GFN1-xTB (tight binding) predicts that TaMo₂TiSe₈ (space group P-6m2, No. 187) (remark: doubtful: it relaxed to a cell whose proportions differ from the given one's by over 8%) has a N(E) within ~0.4 eV of E_F of 0.549 states/eV per atom.